{"formula": "B6P5Sb", "sg": "Cm", "case": "neutral Sb-on-P antisite (site 4 of 5), 48-atom cell", "xc": "DFT-r2SCAN", "average outward displacement of the defect's nearest neighbors [Å]": 0.197, "largest displacement magnitude among host-lattice atoms [Å]": 0.221}
{"formula": "RbTiSe2", "case": "(001)-cut slab, slab thickness of about 8 Å, surface indexed in the ordered cell", "xc": "PBEsol+DMFT", "calculated VBM–CBM gap [eV]": 0.00}
{"formula": "tetragonal WMoPd4 (110)", "sg": "P4/mmm", "case": "7.7 Å thick film", "xc": "EAM (force field)", "surface energy σ [J/m^2]": 1.80}
{"formula": "orthorhombic Mo6Ag (010)", "sg": "Fmmm", "case": "8.8 Å thick film", "xc": "DFT-r2SCAN", "density of states within about 0.2 eV of the Fermi energy [states/eV per atom]": 0.857}
{"formula": "monoclinic Hf3Ni2Si4", "sg": "C2/m", "case": "Ge substitutional on Si (3-fold site), substituted fraction x = 1/12", "xc": "r2SCAN+rVV10", "density of states within about 0.4 eV of the Fermi energy [states/eV per atom]": 0.351}
{"formula": "trigonal ScHf2N3", "sg": "P-3m1", "xc": "DFT-r2SCAN", "cell parameter a [Å]": 3.193, "lattice parameter c [Å]": 7.817}
{"formula": "orthorhombic SrSnS3", "sg": "Cmcm", "case": "Sb substitutional on S (5-fold site), substituted fraction x = 1/18", "xc": "DFT-PBEsol", "remark": "doubtful: it relaxed to a cell whose proportions differ from the given one's by over 8%", "net spin magnetisation per cell [μB]": 0.662, "highest spin magnetic moment among all atomic sites [μB]": 0.182}
{"formula": "Y3Ru3Ga8", "sg": "C2/m", "case": "Ca substituting for Y (16-fold site), 1 in 6", "xc": "DFT-r2SCAN", "density of states within about 0.4 eV of the Fermi energy [states/eV per atom]": 0.480}
{"formula": "monoclinic Cu2SiS3", "case": "Bi substitutional on Si, substituted fraction x = 1/6", "xc": "DFT-r2SCAN", "substitution energy E_sub [eV]": 1.98}
{"formula": "PtSbSe", "sg": "Pmn21", "case": "(010) surface, 20.7 Å film", "xc": "DFT-PBEsol", "work function [eV]": 4.38}
{"formula": "tetragonal Au5CuBi4 (110)", "sg": "I4", "case": "6.1 Å thick film", "xc": "DFT (LDA)", "remark": "doubtful: it includes the strain energy of another functional's geometry", "surface energy σ [J/m^2]": 0.82}
{"formula": "trigonal Pt5Se8Te2", "sg": "P-3m1", "case": "P substitutional on Se (site 3 of 4), substituted fraction x = 1/24", "xc": "rVV10", "density of states within about 0.4 eV of the Fermi energy [states/eV per atom]": 0.339}
{"formula": "Pd4AgZn5", "sg": "P4/mmm", "case": "Mg substituting for Ag, 1 in 4", "xc": "DFT-r2SCAN", "density of states within about 0.4 eV of the Fermi energy [states/eV per atom]": 0.261}
{"formula": "orthorhombic barium orthosilicate", "sg": "Pnma", "case": "B substitutional on Si, substituted fraction x = 1/4", "xc": "HISS", "calculated largest spacing between adjacent energy levels near the Fermi level [eV]": 3.910, "calculated energy gap between occupied and unoccupied states [eV]": 2.501, "net spin magnetisation per cell [μB]": 1, "highest spin magnetic moment among all atomic sites [μB]": 0.611}
{"formula": "KHSe3", "sg": "P-1", "case": "(100) surface, 6.3 Å film", "xc": "DFT-PBEsol", "electron affinity χ [eV]": 3.52}
{"formula": "tetragonal Nb2W (001)", "sg": "I4/mmm", "case": "19.4 Å thick film", "xc": "SG4", "surface energy σ [J/m^2]": 2.87}
{"formula": "CoPSe", "sg": "Pbca", "case": "(001) surface, 5.5 Å film", "xc": "r2SCAN+rVV10", "remark": "doubtful: it includes the strain energy of another functional's geometry", "surface energy σ [J/m^2]": 0.87}
{"formula": "cubic Fe3CoSn4", "sg": "Im-3m", "xc": "WC", "remark": "not the ground state; doubtful: it includes the strain energy of another functional's geometry", "formation energy from the elements [eV/atom]": 0.18}
{"formula": "orthorhombic MgPb2SSe2 (010)", "sg": "Imm2", "case": "8.8 Å thick film", "xc": "DFT-HSE06", "average distance from each atom to its closest neighbor [Å]": 2.777, "slab thickness between the outermost nuclei [Å]": 6.053, "shortest interatomic distance [Å]": 2.639}
{"formula": "orthorhombic BaSr3Sn2O8", "sg": "Amm2", "xc": "DFT-PBEsol", "mean atomic volume [Å³ per atom]": 15.2}
{"formula": "Y3ScIn4", "case": "(110)-cut slab, approximately 10 Å thick, with Al on the outermost In sites", "xc": "DFT-r2SCAN", "work function [eV]": 3.45}
{"formula": "trigonal HgBiAs", "sg": "P3m1", "xc": "PET-OMat-S (machine-learned potential)", "remark": "doubtful: it relaxed to a cell whose proportions differ from the given one's by over 8%", "modulus of rigidity (Hill average) [GPa]": 9.64, "Hill-averaged Young's modulus [GPa]": 25.81, "elastic stiffness constant C11 [GPa]": 49.89, "elastic stiffness constant C12 [GPa]": 18.87, "elastic stiffness constant C13 [GPa]": 18.95, "elastic stiffness constant C33 [GPa]": 32.19}
{"formula": "MgRh2Zn2", "case": "(100)-cut slab, thickness ≈ 14 Å, indices referred to the ordered cell, Cd substituted for the outermost Zn", "xc": "DFT-PBEsol", "work function [eV]": 4.21}
{"formula": "hexagonal SrAuAs", "sg": "P63/mmc", "case": "Se substitutional on As, substituted fraction x = 1/8", "xc": "MS-PBEl", "substitution energy E_sub [eV]": 0.27}
{"formula": "orthorhombic RhNiAl", "sg": "Fmmm", "xc": "DFT-r2SCAN", "mean atomic volume [Å³ per atom]": 15.0}
{"formula": "Mg2Zn5Te7", "sg": "Imm2", "case": "neutral Mg-on-Te antisite (site 4 of 4), 28-atom cell", "xc": "DFT-r2SCAN", "average outward displacement of the defect's nearest neighbors [Å]": -0.323, "largest displacement magnitude among host-lattice atoms [Å]": 1.093}
{"formula": "monoclinic Ga2SeS", "sg": "Pm", "case": "2D slab, 1-layer", "xc": "TASK", "remark": "doubtful", "conduction-band effective mass [m0]": 0.62}
{"formula": "orthorhombic La3AlGa3", "sg": "Imm2", "xc": "PET-MAD-S 1.6 (machine-learned potential)", "polycrystalline transverse sound velocity [km/s]": 1.873, "θ_D from elastic constants [K]": 210.3}
{"formula": "RuIr2Co", "sg": "Cm", "case": "(010) surface, 5.4 Å film", "xc": "DFT-PBEsol", "density of states within about 0.2 eV of the Fermi energy [states/eV per atom]": 1.618, "spin polarization P close to the Fermi level [%]": -6.34, "highest spin magnetic moment among all atomic sites [μB]": 1.604}
{"formula": "SrPdNiZn", "sg": "R3m", "xc": "DFT-PBEsol", "elastic stiffness constant C13 [GPa]": 22.33, "elastic stiffness constant C33 [GPa]": 92.94, "elastic stiffness constant C44 [GPa]": 14.63, "Poisson's ratio (Voigt–Reuss–Hill average)": 0.289, "longitudinal sound velocity v_l (polycrystalline) [km/s]": 3.926, "polycrystalline transverse sound velocity [km/s]": 2.139}
{"formula": "monoclinic HfTaSe2Te2", "sg": "Cm", "case": "Cr substitutional on Ta, dopant: Cr, 16.7%", "xc": "PBEsol+DMFT", "largest paramagnetic-state d-shell local moment at long times [μB]": 3.284, "largest instantaneous d-shell magnetic moment [μB]": 3.516}
{"formula": "trigonal Ir5Rh2Co7", "sg": "P3m1", "xc": "DFT (LDA)", "density of states within about 0.4 eV of the Fermi energy [states/eV per atom]": 1.222, "spin polarization P close to the Fermi level [%]": -10.41, "highest spin magnetic moment among all atomic sites [μB]": 1.829}